crystal & space group & functional & energy of mixing from FeCu2Al4 and FeCu2In4 in the I4/mmm structure [meV/atom] \\
\hline
FeCu2Al2In2 & F222 & PET-OMat-S (machine-learned potential) & 80.03 \\